Computed values

Formula; Symmetry; Case; Method; Remark; Surface formation energy [J/m2]; experimental value
rutile hafnia (001); -; 8.0 Å film; PBEsol; -; 2.12; -
beta-mercury sulfide (110); F-43m; 6.3 Å film; PBEsol; -; 0.27; -
rhombohedral LiFe6Ge4 (0001); R-3m; 6.4 Å film; PBE; doubtful: it includes the strain energy of another functional's geometry; 1.33; -
B2 CoAl; Pm-3m; (110) surface, 10.0 Å film; vdW-DF-cx; doubtful: it includes the strain energy of another functional's geometry; 2.57; -
LaYO3; C2/m; (010) surface, 7.6 Å film; SevenNet-0 (machine-learned potential); -; 1.00; -
HfNiGe2; Pmn21; (100) surface, 5.8 Å film; PBEsol; -; 1.45; -
L11 NiCu; R-3m; (11-20) surface, 3.7 Å film; PBEsol; -; 2.40; -
orthorhombic HfPtSi (010); Pnma; 7.7 Å film; PBE; doubtful: it includes the strain energy of another functional's geometry; 2.30; -
rhombohedral Al4AsSb3 (11-20); R3m; 8.5 Å film; r²SCAN; -; 0.63; -
orthorhombic PbHfS3 (010); Pnma; 7.6 Å film; PBEsol; doubtful: it includes the strain energy of another functional's geometry; 0.55; -
orthorhombic HfTa2C3 (010); Immm; 9.0 Å film; optB88-vdW; doubtful: it includes the strain energy of another functional's geometry; 1.86; -
blue gold (AuIn2); -; (110) face, 9.2 Å film; PBE; doubtful: it includes the strain energy of another functional's geometry; 0.52; -
monoclinic Al2GeSiO7 (010); Cm; 7.8 Å film; rigid-ion Morse (force field); -; 2.41; -
thortveitite-type cadmium pyroarsenate (110); -; 16.7 Å film; PBE; -; 0.35; -
tetragonal Ca2Au2Pb (100); P4/mbm; 11.9 Å film; LDA; doubtful: it includes the strain energy of another functional's geometry; 0.97; -
orthorhombic Pb2OFCl (110); Cmme; 8.0 Å film; PBE; -; 0.33; -
monoclinic Al3PAs2 (010); Cc; 6.0 Å film; revPBE; doubtful: it includes the strain energy of another functional's geometry; 0.75; -
cubic LiMg2Ag (110); Fm-3m; 7.1 Å film; r²SCAN+rVV10; doubtful: it includes the strain energy of another functional's geometry; 0.98; -
zinc-blende GaAs; F-43m; (110) surface, 4.1 Å film; PBE; -; 0.44; surface energy 0.76 J/m² (single crystal, (110) face, double cantilever beam)
orthorhombic ZnSnN2 (zinc tin nitride); Pca21; (100) face, 8.9 Å film; PET-MAD-S 1.6 (machine-learned potential); -; 1.36; -
monoclinic Au3Cd2 (001); C2/m; 14.2 Å film; PBE+D3; doubtful: it includes the strain energy of another functional's geometry; 1.32; -
TiMo2; Fmmm; (010) surface, 4.6 Å film; r²SCAN; doubtful: it includes the strain energy of another functional's geometry; 2.64; -
cubic ReSTe (001); F-43m; 15.1 Å film; PBEsol; -; 0.65; -
hexagonal CsLiS (11-20); P63/mmc; 6.4 Å film; PET-OMAD-S (machine-learned potential); -; 0.35; -
rock-salt scandium phosphide (001); Fm-3m; 15.8 Å film; PET-MAD-S 1.6 (machine-learned potential); -; 0.86; -
tetragonal TiGeO4 (001); P-421m; 17.6 Å film; r²SCAN; doubtful: it includes the strain energy of another functional's geometry; 2.16; -
rhombohedral Ca2P (10-11); R-3m; 10.6 Å film; PBEsol; -; 0.57; -
tetragonal tungsten disilicide (001); I4/mmm; 3.9 Å film; LDA; doubtful: it includes the strain energy of another functional's geometry; 2.71; -
fcc silver (001); -; 12.4 Å film; r²SCAN; doubtful: it includes the strain energy of another functional's geometry; 0.97; Ag (Fm-3m): mean surface energy 1.14 J/m²
cubic indium nitride (110); -; 14.1 Å film; PET-OMAD-S (machine-learned potential); -; 1.45; -
In2Ga3P5; R3m; (11-20) surface, 7.9 Å film; LDA; doubtful: it includes the strain energy of another functional's geometry; 0.83; -
tetragonal MgZn4O5 (110); I4/mmm; 8.5 Å film; MACE-MPA-0+D3(BJ) (machine-learned potential); -; 1.09; -